Calculated properties

DFT (r2SCAN) gives GeTe (germanium telluride) in R3m (polar rhombohedral structure, shear on the (11-20) plane along [-1101], other stress components relaxed) a normal strain ε$_{n}$ across the shear plane at γ = 1.4% of 0.1 %, a normal strain ε$_{n}$ across the shear plane at γ = 3.5% of 0.4 % and a normal strain ε$_{n}$ across the shear plane at γ = 5.2% of 1.1 %.
DFT (r2SCAN) gives AlN (aluminum nitride) in F-43m (under (111)[1-10] shear, all other stress components relaxed) a normal strain ε$_{n}$ across the shear plane at γ = 21% of -0.8 %, a normal strain ε$_{n}$ across the shear plane at γ = 24.5% of -1.2 %, a normal strain ε$_{n}$ across the shear plane at γ = 28% of -1.6 %, a normal strain ε$_{n}$ across the shear plane at γ = 30.2% of -1.9 %, a normal strain ε$_{n}$ across the shear plane at γ = 31.5% of -2.0 % and a normal strain ε$_{n}$ across the shear plane at γ = 33.2% of -2.2 %.
DFT (r2SCAN) gives InAs in F-43m (in biaxial tension in (110), equal strains in the plane, free along its normal) a strain along the plane normal under 0.8% biaxial strain of -0.5 %, a strain along the plane normal under 2% biaxial strain of -1.3 %, a strain along the plane normal under 4% biaxial strain of -2.3 %, a strain along the plane normal under 6% biaxial strain of -3.1 %, a strain along the plane normal under 8% biaxial strain of -3.8 % and a strain along the plane normal under 10% biaxial strain of -4.5 %.
DFT (r2SCAN) gives PdSi in Pnma (MnP-type structure, axes b < a < c, in shear on (001) along [010], other stresses relaxed) (remark: the structure may change to another form before the highest stress) a normal strain ε$_{n}$ across the shear plane at γ = 11.4% of 2.9 %, a normal strain ε$_{n}$ across the shear plane at γ = 12.2% of 3.6 % and a normal strain ε$_{n}$ across the shear plane at γ = 14% of 4.4 %.
DFT (r2SCAN) predicts that TaSi$_{2}$ (tantalum disilicide) in P6$_{2}$22 (C40 structure, (11-20)[0001] shear, all other stress components relaxed) has a normal strain ε$_{n}$ across the shear plane at γ = 19.2% of 1.4 %, a normal strain ε$_{n}$ across the shear plane at γ = 20.2% of 1.4 %, a normal strain ε$_{n}$ across the shear plane at γ = 20.6% of 1.5 %, a normal strain ε$_{n}$ across the shear plane at γ = 21% of 1.5 %, a normal strain ε$_{n}$ across the shear plane at γ = 21.4% of 1.5 % and a normal strain ε$_{n}$ across the shear plane at γ = 21.9% of 1.4 %.
DFT (r2SCAN) gives BaF$_{2}$ (barium fluoride) in Fm-3m (CaF2-type, under pure shear stress on (111) along [11-2]) a normal strain ε$_{n}$ across the shear plane at γ = 21% of 0.3 % and a normal strain ε$_{n}$ across the shear plane at γ = 24.5% of 0.7 %.
DFT (r2SCAN) predicts that BeCu in Pm-3m (under (112)[-1-11] shear, all other stress components relaxed) (remark: the structure may change to another form before the highest stress) has a normal strain ε$_{n}$ across the shear plane at γ = 31.5% of 6.7 % and a normal strain ε$_{n}$ across the shear plane at γ = 35% of 6.7 %.